Simulation summary

Q: What does DFT-PBEsol give for GaPbY (P-62m)?
A: The bulk modulus B0 is 61 GPa.

Task: estimate the DFT-PBE result for In3GaSbP3 (R3m).
Answer: bulk modulus B0 54 GPa

Task: estimate the SevenNet-0 (machine-learned potential) result for Ag2KNaSe2 (Cm).
Answer: bulk modulus B0 16 GPa

Q: What does DFT-PBEsol give for Bi4SeTe2 (R-3m)?
A: The bulk modulus B0 is 41 GPa.

Q: What does SevenNet-0 (machine-learned potential) give for Cd4HgMgS2Se4 (Cm)?
A: The bulk modulus B0 is 46 GPa.

Q: What does MACE-MPA-0+D3(BJ) (machine-learned potential) give for HgS2Te2Zn3 (Cm)?
A: The bulk modulus B0 is 49 GPa.

Q: What does DFT-PBEsol give for CN3Zr4 (Pm-3m)?
A: The bulk modulus B0 is 263 GPa.

Q: What does PET-MAD-S 1.6 (machine-learned potential) give for Al3InP2Sb2 (Cm)?
A: The bulk modulus B0 is 60 GPa.

Q: What does DFT-PBEsol give for KO3RbSn2 (R-3m)?
A: The bulk modulus B0 is 31 GPa.

Q: What does SevenNet-0 (machine-learned potential) give for Co2FeGaTi2 (Cmcm)?
A: The bulk modulus B0 is 159 GPa.

Q: What does DFT-PBE give for Cd2HgS5Zn2 (R3m)?
A: The bulk modulus B0 is 57 GPa.

Q: What does rigid-ion Morse (force field) give for Ba4Ge3O12Si (P1)?
A: The bulk modulus B0 is 35 GPa.

Q: What does DFT-PBE give for ZrSnSi2O8 (Immm)?
A: The bulk modulus B0 is 226 GPa.

Q: What does PET-MAD-S 1.6 (machine-learned potential) give for HfScV2W2 (Imm2)?
A: The bulk modulus B0 is 151 GPa.

Task: estimate the DFT-PBE result for MoNiTiW (F-43m).
Answer: bulk modulus B0 213 GPa

Q: What does SevenNet-0 (machine-learned potential) give for LaScBiAlO6 (R3)?
A: The bulk modulus B0 is 124 GPa.

Q: What does DFT-PBE give for BaCaH18Re2 (P-3m1)?
A: The bulk modulus B0 is 35 GPa.

Q: What does PET-OMAD-S (machine-learned potential) give for Hf6Al2CN (C2/m)?
A: The bulk modulus B0 is 134 GPa.

Task: estimate the MACE-MPA-0 (machine-learned potential) result for O8Ta3W (C2/m) (remark: doubtful: it relaxed to a cell whose proportions differ from the given one's by over 8%).
Answer: bulk modulus B0 203 GPa

Task: estimate the PET-OMat-S (machine-learned potential) result for Nb5Te2S2 (C2/m).
Answer: bulk modulus B0 106 GPa

Task: estimate the SevenNet-0 (machine-learned potential) result for Ge6NbTa2 (C222).
Answer: bulk modulus B0 155 GPa

Task: estimate the MACE-MPA-0 (machine-learned potential) result for AlGaO6Y2 (R3).
Answer: bulk modulus B0 121 GPa

Task: estimate the SevenNet-l3i5 (machine-learned potential) result for TaNb5Fe7 (R3m).
Answer: bulk modulus B0 192 GPa

Q: What does SevenNet-l3i5 (machine-learned potential) give for GeSiW (I4mm)?
A: The bulk modulus B0 is 216 GPa.